Computed values

bare monoclinic ZrO2(-111), etch step NF3(g) → 2 F (each on 1 Zr) + F (on 2 Zr) + N (on 1 O), which forms NO, with the surface's Zr-O and Zr-O parted, where the NO is held as a cation (NF3 breaking its N-F bond), 1.33 nm² cell; r²SCAN+rVV10; Bader charge of the reacting Zr atom at the transition state: 2.65 e; Bader charge of the reacting O atom at the transition state: -1.17 e; Bader charge of the reacting N atom at the transition state: 0.87 e; Bader charge of the reacting F atom at the transition state: -0.48 e
transition state in the aqueous cleavage of the Si-O bond of Si(CH3)2-O in the ring Si(CH3)2O(SiH2O) (a cluster model of a low-k organosilicate) by OH⁻, 3 further explicit waters, etchant at 1 mol/L, direct path with no adduct; at this point: Si-O forms, Si-O breaks and H transfer; ωB97M-V/SMD//B3LYP-D4; Si-O Wiberg bond order (bond to the leaving group): 0.64; intrinsic atomic orbital charge on the central Si: 1.69 e; intrinsic atomic orbital charge on the leaving O: -1.05 e; Si-O Wiberg bond order (forming bond): 0.06
anatase TiO2 with 2 Y for Ti and 1 W for Ti in 16 formula units, lowest arrangement found, stress-free, space group P1; r²SCAN+rVV10 (remark: not checked against measurements); mean bond length of Ti: 1.938 Å; effective coordination number of Ti: 5.6; mean bond length of W: 1.890 Å; effective coordination number of W: 5.6; mean bond length of Y: 2.206 Å; effective coordination number of Y: 5.8
diffusion of Ga along the fcc Rh Σ5 (210)[001] symmetric tilt GB; RPBE (remark: the same calculation in r2SCAN missed its lab check); activation energy including any defect formation (along [001]): 1.68 eV; activation energy including any defect formation (along [1-20]): 2.17 eV; activation energy in the easiest direction minus the bulk's: -1.46 eV; activation energy in the easiest direction minus the bulk's, plus the segregation energy: -1.89 eV
the reaction SiCl2CH2CHCH2* → CH2CHCH2* + SiCl2* on Ni/Si-terminated NiSi(010) (axes b < a < c); RPBE//rev-vdW-DF2 (remark: not checked against measurements); reaction energy (each species adsorbed separately): 0.07 eV
amorphous InGaZnO4 of low density (5.24 g/cm³), Zn atom (neighbours O at 1.95, 2.03 and 2.09 Å; H at 1.53 Å; nearest metal Zn at 2.96 Å; 1.53 Å from the defect) at an O vacancy with one H 4.2 Å away (charge -1; as H on metal; the missing O was bonded to 2 In and 1 Zn; the metals nearest to the vacant site are In at 1.6 Å, In at 1.8 Å, Zn at 2.2 Å, Zn at 2.6 Å and In at 3.4 Å); r²SCAN ΔSCF (remark: not checked against measurements; a learned potential made the glass; metals trap two of the electrons, and in HSE06 such forms are almost never as stable as charge +1; without the cell's charged background, about 0.2 eV higher per unit of positive charge); core-level Zn 2p binding-energy shift (relative to its element's mean in the defect-free film): 0.18 eV
alpha-Al2O3 [R-3c], vanadium (V, which isn't a vacancy) on Al's site, charge +1, spin 1/2, about C1 symmetry; HSE06; net spin on all the Al atoms: 0.01 electrons; net spin on all the O atoms: 0.03 electrons; net spin on all the V atoms: 0.96 electrons
a-InGaZnO (In:Ga:Zn = 1:2:1), O atom (bonded to 2 In and 2 Ga; 3.53 Å from the defect) at an O vacancy (charge 0; the missing O was bonded to 1 In and 3 Ga; nearest metals Ga at 1.4 Å, In at 2.0 Å, Ga at 2.3 Å, Ga at 2.6 Å and Ga at 3.5 Å); r2SCAN (remark: such values missed their lab check; a learned potential made the glass; the sign means little, as η is near 1); quadrupole coupling C_Q of ¹⁷O: -1.81 MHz; field-gradient asymmetry η: 0.97